DFT results

When the initial uptake of tetrakis(dimethylamido)hafnium with no inhibitor on bare WC(0001), ending in W versus amorphous HfO2 with 6.7 OH per nm² (precursor supplied at 10 Pa) is calculated with transition-state theory on r2SCAN+rVV10 (no better than guessing on published processes) (remark: this method missed its lab check on sticking probabilities; first steps on ideal surfaces, not a film's selectivity; one patch of a glass that a learned potential made; this approach missed its lab check on selectivity; uptake on WC(0001) may be too high), the log10(rate on WC(0001) / rate on HfO₂) at 150 °C is 0.0, the log10(rate on WC(0001) / rate on HfO₂) at 250 °C is 0.0 and the log10(rate on WC(0001) / rate on HfO₂) at 350 °C is 0.0.